Simulation summary

hexagonal PdCo₃ intermetallic (P6̄m2, No. 187) by PBEsol → magnetic moment 1.36 μB per atom
Sn7Ge2Si7 (P3m1), at 2 GPa by TPSS → density of states within about 0.4 eV of the Fermi level 0.163 states/eV per atom